Calculations on Pb4Cd2O4BrCl3 (space group P1, triclinic) (+1.5% biaxial strain in (010), no Poisson relaxation) with HSE06 yield a CBM effective mass of 0.47 m₀.

Calculations on Pb3S2Te (space group Immm, orthorhombic) with r2SCAN (remark: doubtful) yield a CBM effective mass of 0.17 m₀.

Calculations on C2H18CdN2O12S2 (space group P-1) (at 1 GPa) with HSE06+D3(BJ) yield a CBM effective mass of 0.81 m₀.

With optB88-vdW, we obtain for C8H7ClO2Ru (space group P-1) (remark: doubtful) a CBM effective mass of 3.21 m₀.